## In₂GaAlSb₄ (space group R3m, rhombohedral), (0001) plane strained biaxially by +1%
PBEsol results
energy difference ΔE with respect to the unstrained lattice: 1.909 meV per atom
mean in-plane stress (negative in compression): 0.945 GPa

## RuIr5 (space group C2/m), -3.6% uniaxial strain along [001], other dimensions held
rVV10 results
near-Fermi-level density of states (DOS, window half-width ≈ 0.2 eV): 0.804 states/eV per atom

## PbSnSSe (space group Pmm2, orthorhombic), (001) plane strained biaxially by -1.5%
LDA results
wavenumber of the lowest-lying optical phonon at the Brillouin zone centre (negative if imaginary): 47.96 1/cm

## Cu₄In₃GaO₈ (space group P3̄m1, trigonal)
MACE-MPA-0 (machine-learned potential) results
formation energy per atom: -1.29 eV/atom

## NaLi₂V₆O₁₂ (space group P3̄, trigonal)
PBE+U results
atomic volume: 10.2 A^3/atom

## Li₂Mg₂CO (space group R3m, rhombohedral)
MACE-MPA-0+D3(BJ) (machine-learned potential) results
remark: without LO-TO splitting
highest Γ-point phonon frequency: 577 1/cm

## In4Se3S (space group P3m1)
PBE+D3(BJ) results
electron effective mass m*: 0.08 m₀

## BaPbZr₂O₆ (space group Pmm2, orthorhombic), (001) plane strained biaxially by +2%
r²SCAN results
unit-cell parameter a: 4.273 angstrom
unit-cell edge length b: 8.538 angstrom
length of lattice vector c: 4.165 angstrom
ρ: 6.809 g cm⁻³
average nearest-neighbour interatomic distance: 2.212 angstrom
minimum first-shell coordination distance d_min of Ba: 2.928 angstrom

## Ni₂InSb (space group Immm, orthorhombic), under an applied pressure of 6 GPa
PBE results
atomic volume: 15.7 A^3/atom

## Mg3CdN2I2 (space group Cmm2)
PBEsol results
calculated smallest direct gap: 1.055 eV

## Pt₃Fe (space group R3̄m, rhombohedral)
WC results
near-Fermi-level density of states (DOS, window half-width ≈ 0.2 eV): 0.995 states/eV per atom
average Fermi velocity: 4.421 10⁵ m/s
spin polarisation of the electronic states near the Fermi level: 3.09 %
largest local spin magnetic moment μ_spin: 2.877 Bohr magnetons
experimental value: Pt3Fe (Cu3Au type, Pm-3m): ordered moment 3.3 μB (for Fe, 0 K, saturation moment)

## scheelite-type lead tungstate (space group I4₁/a, tetragonal)
r2SCAN+rVV10 results
G_Hill: 27.80 GPa
Young's modulus E in the Hill approximation: 74.80 GPa
second-order elastic constant C11: 121.9 GPa
second-order elastic constant C12: 78.35 GPa
second-order elastic constant C13: 57.48 GPa